Computed values

SCAN+rVV10 gives the As<sub>Si</sub> defect (5-fold site) in CaZn<sub>4</sub>Si<sub>3</sub> in #123 (16.7% As doping) a DOS near E<sub>F</sub> (about ±0.4 eV) of 0.197 states/eV per atom.
DFT (PBEsol) gives the Ni<sub>Cu</sub> defect in Hf<sub>4</sub>Ir<sub>3</sub>Cu in #25 (1 out of 4) a DOS near E<sub>F</sub> (about ±0.4 eV) of 0.608 states/eV per atom.
LDA+SOC predicts that Li2UN2 in P-3m1 has a DOS near E<sub>F</sub> (about ±0.2 eV) of 0.988 states/eV per atom, a largest local magnetic moment (spin contribution) of 0.788 μB and a maximum on-site orbital magnetic moment (absolute value) of 1.172 μB.
hybrid DFT (HSE06) predicts that the neutral Sn<sub>Si</sub> defect (site 4 of 4) in Sn<sub>3</sub>Si<sub>4</sub> in #12 (42-atom host supercell) has a DOS near E<sub>F</sub> (about ±0.4 eV) of 0.011 states/eV per atom.